{"compound": "amorphous Si3N4 with surface densities of 4.3 NH2 and 4.3 NH per nm²", "system": "reaction N-H* + Ti(NMe2)4 → N-Ti(NMe2)3* + HNMe2 (Ti(NMe2)4 = tetrakis(dimethylamido)titanium) at a full inhibitor layer of acetic acid (bound by AcOH + NH2* → C2H3O2* + NH3; 4.3 per nm²), less one molecule per cell,, in-plane cell area 1.16 nm²", "method": "HSE06-D3(BJ)//r2SCAN+rVV10", "remark": "not checked against measurements; from a constrained structure, not a true saddle; its edge-sharing tetrahedra may be unusually reactive; one patch of a glass that a learned potential made; the slab has a lower form", "transition-state energy relative to the separated reactants [eV]": 0.20, "E_TS − E_IS, with the adsorbed state as initial state (IS) [eV]": 1.08, "ΔE_TS = E_TS(with inhibitor) − E_TS(without inhibitor), best site on each surface [eV]": 0.68}
{"compound": "amorphous HfO2 with 6.7 OH/nm²", "system": "reaction O-H* + HfCp(NMe2)3 → O-Hf(C5H5)(NMe2)2* + HNMe2 (HfCp(NMe2)3 = (cyclopentadienyl)tris(dimethylamido)hafnium) at a full inhibitor layer of hexanethiol (bound by HexSH + OH* → C6H13S* + H2O; 4.2 per nm²), in-plane cell area 1.19 nm²", "method": "ωB97M-V//r2SCAN+rVV10", "remark": "not checked against measurements; from a constrained structure, not a true saddle; one patch of a glass that a learned potential made", "transition-state energy relative to the separated reactants [eV]": 4.10, "E_TS − E_IS, with the adsorbed state as initial state (IS) [eV]": 4.91, "ΔE_TS = E_TS(with inhibitor) − E_TS(without inhibitor), best site on each surface [eV]": 5.91}
{"compound": "clean (0001) facet of Ru", "system": "reaction RuO4 → RuO3* + O* at a full inhibitor layer of N,N-dimethylaniline (bound by PhNMe2 → C8H10N* + ½ H2; 1.9 per nm²), less one molecule per cell,, in-plane cell area 1.57 nm²", "method": "rev-vdW-DF2//r2SCAN+rVV10", "remark": "not checked against measurements; an unconfirmed saddle; its electronic state is in doubt", "transition-state energy relative to the separated reactants [eV]": -4.92, "ΔE_TS = E_TS(with inhibitor) − E_TS(without inhibitor), best site on each surface [eV]": -0.38}
{"compound": "SiOCH model surface of methylated a-SiO2 (2.8 Si-CH3/nm², 1.4 OH/nm²)", "system": "reaction O-H* + MoO2Cl2 → O-MoO2Cl* + HCl at a full inhibitor layer of bis(dimethylamino)dimethylsilane (bound by SiMe2(NMe2)2 + H* → SiC4H12N* + C2H7N; 0.7 per nm²), in-plane cell area 1.45 nm²", "method": "optB88-vdW//r2SCAN+rVV10", "remark": "not checked against measurements; one patch of a glass that a learned potential made; the slab may have a lower form", "transition-state energy relative to the separated reactants [eV]": 0.49, "E_TS − E_IS, with the adsorbed state as initial state (IS) [eV]": 1.13, "reaction energy before product desorption, relative to the separated reactants [eV]": -0.10, "reaction energy including product desorption, relative to the separated reactants [eV]": 0.21}
{"compound": "clean (110) facet of W", "system": "reaction Mo(NMe2)4 → C8H23MoN4* + H* (by C-H scission; Mo(NMe2)4 = tetrakis(dimethylamido)molybdenum) at a full inhibitor layer of butanethiol (bound by BuSH → C4H9* + S* + ½ H2; 2.7 per nm²), less one molecule per cell,, in-plane cell area 1.48 nm²", "method": "r2SCAN+rVV10", "remark": "not checked against measurements; an unconfirmed saddle", "transition-state energy relative to the separated reactants [eV]": -0.49, "E_TS − E_IS, with the adsorbed state as initial state (IS) [eV]": 0.69, "ΔE_TS = E_TS(with inhibitor) − E_TS(without inhibitor), best site on each surface [eV]": 3.90}
{"compound": "amorphous Al2O3 with 7.2 OH/nm²", "system": "reaction [C5H7O2]* + Mo(cht)(CO)3 → [C5H7O2]Mo(cht)(CO)2* + CO (Mo(cht)(CO)3 = tricarbonyl(cycloheptatriene)molybdenum) at a full inhibitor layer of acetylacetone (enol) (bound by Hacac + OH* → C5H7O2* + H2O; 3.6 per nm²), in-plane cell area 1.11 nm²", "method": "rev-vdW-DF2//r2SCAN+rVV10", "remark": "not checked against measurements; an unconfirmed saddle; one patch of a glass that a learned potential made; the slab has a lower form", "transition-state energy relative to the separated reactants [eV]": 1.10, "E_TS − E_IS, with the adsorbed state as initial state (IS) [eV]": 1.70}